First-principles data

crystal; space group; functional; remark; enthalpy of formation [eV per atom]
CdK₂SiTe₄; I-42m, no. 121; PET-MAD-S 1.6 (machine-learned potential); -; -0.8
ScYLi₂Se₄; P2/m, no. 10; GGA-PBEsol; -; -1.7
Rh₄TiMg₃; P4/mmm, no. 123; HSE; doubtful: it includes the strain energy of another functional's geometry; -0.9
Ni₄PtCoPd₆; Amm2, no. 38; PET-OMat-S (machine-learned potential); -; 0.0